We ran PET-OMat-S (machine-learned potential) on MgCN2 (magnesium carbodiimide) [#122] and found that its average volume per atom is 14.3 Å^3/atom. When LuCaPO [#166] is calculated with DFT (PBEsol), the average volume per atom is 19.3 Å^3/atom. We ran HSEsol on Ca3GaO [#221] ((001) plane strained biaxially by -1.6%) (remark: doubtful: the k-mesh, or the interpolation on it, may be too coarse) and found that its average volume per atom is 20.9 Å^3/atom. When TaNbAsP [#7] is calculated with DFT (PBEsol), the average volume per atom is 16.3 Å^3/atom. We ran PET-MAD-S 1.6 (machine-learned potential) on Al3In2P4Sb [#1] and found that its average volume per atom is 24.1 Å^3/atom. When TlCdRhI6 [#149] is calculated with DFT (PBEsol), the average volume per atom is 37.3 Å^3/atom. We ran PET-OMAD-S (machine-learned potential) on Hf3GeO8 [#47] and found that its average volume per atom is 11.7 Å^3/atom. We ran r2SCAN meta-GGA on Si2CN4 [#41] (under uniaxial strain of -2.4% in the [100] direction) and found that its average volume per atom is 12.9 Å^3/atom.